First-principles data

Q: What does r2SCAN+rVV10 give for disilicon dinitride oxide (Si2ON2) in Cmc2_1?
A: The net magnetization is 0.00 Bohr magnetons per atom.

Task: estimate the DFT-r2SCAN result for Au2InGaO4 in P-3m1.
Answer: net magnetization 0.00 Bohr magnetons per atom

Q: What does DFT-r2SCAN give for Dy2Fe14Al3 in R3m (remark: 4f moments left out)?
A: The net magnetization is 1.81 Bohr magnetons per atom.

Task: estimate the DFT-r2SCAN result for TaMnPd6 in P4/mmm (remark: the magnetic order is undecided).
Answer: net magnetization 0.58 Bohr magnetons per atom

Q: What does revTPSS give for CrV2S4 in C2/m?
A: The net magnetization is 0.00 Bohr magnetons per atom.

Q: What does r2SCAN+rVV10 give for MgZn2Se3 in Cmc2_1?
A: The net magnetization is 0.00 Bohr magnetons per atom.

Q: What does DFT-HSE06 give for MgTe3O8 in C2/c?
A: The net magnetization is 0.00 Bohr magnetons per atom.

Task: estimate the vdW-DF3-opt2 result for Ta2S in P4/nmm.
Answer: net magnetization 0.00 Bohr magnetons per atom